{"compound": "(100) Nb8Sn surface", "space_group": "I4/mmm", "system": "9.8 Å thin film", "method": "HSE06", "calculated band-gap energy [eV]": 0.00}
{"compound": "TiNbMo2N4", "space_group": "P-6m2", "system": "(11-20) surface, 4.3 Å film", "method": "BEEF-vdW", "work function [eV]": 3.99}
{"compound": "Ta2VFe3", "space_group": "P63/mmc", "system": "neutral tantalum vacancy, 36-site supercell", "method": "r2SCAN", "remark": "doubtful", "DOS near EF (about ±0.4 eV) [states/eV per atom]": 0.853, "spin polarisation of the electronic states near the Fermi level [%]": 20.29, "net magnetic moment of the simulation cell (spin only) [μB]": 30.48, "largest on-site spin moment [μB]": 2.342}
{"compound": "Co3Ag2PdSb6", "space_group": "R-3", "method": "GAM", "calculated band-gap energy [eV]": 0.00}
{"compound": "(100) ScCoBN surface", "space_group": "P4/nmm", "system": "8.2 Å thin film", "method": "LDA", "work function [eV]": 4.24}
{"compound": "Pt5PdZn2", "space_group": "Pbam", "system": "substitutional mercury impurity at the zinc site, 1 out of 8", "method": "PBEsol", "ΔE_sub [eV]": 1.38}
{"compound": "In3Al2P2N2As", "space_group": "Pm", "method": "BEEF-vdW", "calculated band-gap energy [eV]": 0.00}
{"compound": "HfS3", "space_group": "P21/m", "system": "Bi substituting for S (site 3 of 3), 1 in 24", "method": "PBEsol", "remark": "doubtful: the moment doesn't fit the electron count, so bands are partly filled on this k-mesh", "net magnetic moment of the simulation cell (spin only) [μB]": 0.556, "largest on-site spin moment [μB]": 0.216}
{"compound": "Mo2SSe2Te", "space_group": "C2/m", "system": "two-dimensional structure, 1 ML", "method": "PET-MAD-S 1.6+D3(BJ) (machine-learned potential)", "formation energy from the elements [eV per atom]": -0.61}
{"compound": "YInSe3", "space_group": "P3m1", "system": "sheet, 2 layers", "method": "rVV10", "energy of cleavage [J/m^2]": 0.53}
{"compound": "SrHfO3", "space_group": "R-3", "system": "neutral O vacancy, 30-atom cell, from the pure elements", "method": "vdW-DF2", "remark": "doubtful: it includes the strain energy of another functional's geometry", "formation energy [eV]": 7.04}
{"compound": "(101) Mn3Co7 surface", "space_group": "P4/mmm", "system": "4.8 Å thin film", "method": "MEAM (force field)", "remark": "not the ground state", "E_surf [J/m^2]": 1.90}
{"compound": "SrCaPt", "space_group": "F-43m", "system": "neutral calcium vacancy, 48-site supercell, all Δμ = 0 relative to the elemental phases", "method": "LDA", "remark": "doubtful: it includes the strain energy of another functional's geometry", "formation energy [eV]": 1.26}
{"compound": "Ag3SbTe4", "space_group": "C2/m", "system": "neutral tellurium vacancy (next to 5 Ag and 1 Sb), 24-site supercell", "method": "r²SCAN+SOC", "DOS near EF (about ±0.4 eV) [states/eV per atom]": 0.416}
{"compound": "(010) ScPd6Ga2 surface", "space_group": "C2/m", "system": "4.5 Å thin film", "method": "HSE06", "calculated band-gap energy [eV]": 0.00}
{"compound": "(100) In3Ga2Sn2 surface", "space_group": "C2/m", "system": "5.1 Å thin film", "method": "HSE06", "DOS near EF (about ±0.2 eV) [states/eV per atom]": 0.452}
{"compound": "Nb2IrRh", "space_group": "P4/mmm", "system": "neutral niobium-on-iridium antisite defect, 32-site supercell", "method": "HSE03", "DOS near EF (about ±0.4 eV) [states/eV per atom]": 0.627}
{"compound": "Hf3Fe2Ni", "space_group": "P4/mmm", "system": "Pd substituting for Ni, 1 in 4", "method": "r²SCAN+rVV10", "ΔE_sub [eV]": -0.30}
{"compound": "ScSbO4", "space_group": "I41md", "system": "neutral scandium-on-antimony antisite defect, 24-site supercell", "method": "RS-DDH", "calculated largest energy gap near the Fermi level [eV]": 2.183, "calculated HOMO-LUMO gap [eV]": 1.684, "net magnetic moment of the simulation cell (spin only) [μB]": 2, "largest on-site spin moment [μB]": 0.669}
{"compound": "(010) TiTaMo4 surface", "space_group": "Cmmm", "system": "9.5 Å thin film", "method": "r²SCAN+SOC", "DOS near EF (about ±0.2 eV) [states/eV per atom]": 1.587}
{"compound": "ScAg3As2O7N", "space_group": "Cm", "system": "near configuration", "method": "optPBE-vdW", "remark": "doubtful: it includes the strain energy of another functional's geometry", "energy change ΔE on forming the pair from isolated defects [eV]": -0.599}
{"compound": "MgCuP", "space_group": "F-43m", "system": "neutral copper-on-magnesium antisite defect, 24-site supercell, all Δμ = 0 relative to the elemental phases", "method": "r2SCAN", "formation energy [eV]": 1.36}
{"compound": "LaFe2PN", "space_group": "Cmcm", "system": "substitutional arsenic impurity at the phosphorus site, 1 out of 6", "method": "HSE06", "remark": "doubtful: it relaxed to a cell whose proportions differ from the given one's by over 8%", "DOS near EF (about ±0.4 eV) [states/eV per atom]": 0.173, "spin polarisation of the electronic states near the Fermi level [%]": -68.09, "net magnetic moment of the simulation cell (spin only) [μB]": 41.43, "largest on-site spin moment [μB]": 3.244}
{"compound": "LaIrRhSnP", "space_group": "P4/nmm", "method": "r2SCAN", "formation energy from the elements [eV per atom]": -0.97}
{"compound": "ZrV7C4S4", "space_group": "Cmc21", "system": "far pair", "method": "MACE-MPA-0 (machine-learned potential)", "energy change ΔE on forming the pair from isolated defects [eV]": -0.145}
{"compound": "NaMg2AlSe2S2", "space_group": "Fmm2", "method": "WC", "V/N [Å³/atom]": 24.5}
{"compound": "Sr2IrO3", "space_group": "Immm", "system": "(100) surface, 5.5 Å film", "method": "r²SCAN+D3(BJ)", "DOS near EF (about ±0.2 eV) [states/eV per atom]": 0.568}
{"compound": "HfTiSn", "space_group": "P-62m", "method": "MACE-MPA-0 (machine-learned potential)", "formation energy from the elements [eV per atom]": -0.34}
{"compound": "CuAg3Cd2Sn2Se8", "space_group": "C2", "method": "B1WC", "remark": "doubtful: it includes the strain energy of another functional's geometry", "mixing enthalpy with respect to I-42m Cu2CdSnSe4 and I-42m Ag2CdSnSe4 [meV/atom]": 2.880}
{"compound": "Pd13Te3", "space_group": "Fd-3m", "method": "r²SCAN-L", "DOS near EF (about ±0.4 eV) [states/eV per atom]": 0.625}
{"compound": "PuRh2", "space_group": "Fd-3m", "method": "PBEsol", "DOS near EF (about ±0.4 eV) [states/eV per atom]": 2.200, "spin polarisation of the electronic states near the Fermi level [%]": 76.63, "largest on-site spin moment [μB]": 4.786}
{"compound": "(010) Ti3Ir2CuGaAl2 surface", "space_group": "Amm2", "system": "18.6 Å thin film", "method": "r²SCAN+SOC", "DOS near EF (about ±0.2 eV) [states/eV per atom]": 0.522}